We ran r²SCAN on a Ga atom (bonded to 4 O; 3.10 Å from the defect) at interstitial H (charge +1; as a hydroxyl; nearest metals In at 2.6 Å, In at 2.7 Å, Ga at 3.0 Å, Ga at 3.1 Å and Zn at 3.1 Å) in InGaZnO4 in a low-density amorphous state at 5.24 g/cm³ (remark: not checked against measurements; a learned potential made the glass; without the cell's charged background, about 0.2 eV higher per unit of positive charge; with the core hole its sign may differ) and found that its ΔE_B(Ga 1s, initial state) with respect to the pristine-film Ga average is 0.29 eV and its initial-state contribution to the Ga 1s binding energy shift, referenced to the same atom with no defect present is 0.24 eV.